First-principles data

crystal, symmetry, case, method, remark, result
amorphous ternary oxide containing gallium and zinc in a mole ratio of 5 to 1, -, "Zn atom (bonded to 4 O; to 3 O without the defect; 3.86 Å from the defect) at an O vacancy holding one H (charge -1; as H on metal; the missing O was bonded to 3 Ga; nearest metals Ga at 1.5 Å, Ga at 1.5 Å, Ga at 1.8 Å, Ga at 3.3 Å and Ga at 3.5 Å)", DFT-r2SCAN, such values missed their lab check; a learned potential made the glass; metals trap two of the electrons, quadrupole coupling C_Q of ⁶⁷Zn 30.0 MHz; field-gradient asymmetry η 0.86
a-InGaZnO4 (cooling rate 3 K/ps), -, "O atom (bonded to 2 In, 1 Ga and 1 Zn; 3.03 Å from the defect) at interstitial H (charge +1; as a hydroxyl; nearest metals Zn at 2.3 Å, Zn at 2.4 Å, Zn at 2.5 Å, Ga at 2.6 Å and In at 2.9 Å)", LAK on r2SCAN geometries, such values missed their lab check; a learned potential made the glass; includes a lasting rearrangement of the glass, quadrupole coupling C_Q of ¹⁷O 3.01 MHz
S_O defect near the amorphous HfO2/1L WS2 interface, -, "1.3 Å into the amorphous HfO2 from interface 1, at a site bonded to 3 Hf", r2SCAN+rVV10, one site in one model; shallow levels aren't counted; includes a wider rearrangement of the stack, stable charge with the Fermi level at the VBM of monolayer WS2 2 e; stable charge with the Fermi level at the CBM of monolayer WS2 0.00 e
the reaction Rh(acac)* → Rh(CH3C(O)CHC(CH2)O)* + H* on Rh(100), -, acac: acetylacetonate, rev-vdW-DF2, -, C-H distance in the transition state (breaking bond) 1.40 Å; magnitude of the transition state's imaginary frequency (rigid slab) 662 cm-1; net Bader charge on the adsorbate in the transition state -0.44 e; zero-point correction to the forward barrier -0.10 eV
HfZrO4, Pc, "Mg on Hf's site next to W on Hf's site, polar orthorhombic phase, Hf and Zr in alternate (001) planes, charge -2, spin 1, about C1 symmetry, nucleus: O with 1 W at 2.09 Å, 2 Zr at 2.16 to 2.25 Å and 1 Hf at 2.24 Å, 2.09 Å from the atom with the most spin", DD-PBE0 on HSE06 geometries, -, isotropic ¹⁷O hyperfine coupling a 1.33 MHz; axial ¹⁷O hyperfine coupling b (A∥ = a + 2b) 1.91 MHz; net spin on the atom (in its Voronoi cell) 0.062 electrons
the gas-phase protolysis Al(CH3CH(CH3)O)(CH3)2 + HI → Al(CH3CH(CH3)O)(CH3)I + CH4, -, -, PBE0-D3(BJ)//ωB97X-D3(BJ), -, reaction enthalpy at 298 K -159.1 kJ/mol
oxidative addition reaction Rh(acac)(g) + HBr(g) → RhH(acac)Br(g), -, acac: acetylacetonate, CCSD(T)//ωB97X-D3(BJ), the same calculation in ωB97M-V missed its lab check on transition metals' reaction enthalpies; a ground state's spin is unsure, reaction enthalpy at 298 K -193.7 kJ/mol
amorphous ternary oxide containing indium and gallium in a mole ratio of 1 to 2, -, "Ga atom (with a share of the trapped electrons; neighbours O at 1.88, 1.99, 2.03 and 2.08 Å; nearest metal In at 2.74 Å; 1.72 Å from the defect) at an O vacancy (charge 0; the missing O was bonded to 1 In and 2 Ga; nearest metals In at 1.6 Å, Ga at 1.7 Å, Ga at 2.4 Å, Ga at 3.2 Å and Ga at 3.7 Å)", HSE06 ΔSCF on r2SCAN geometries, not checked against measurements; a learned potential made the glass, core-level Ga 2p binding-energy shift (relative to its element's mean in the defect-free film) -0.20 eV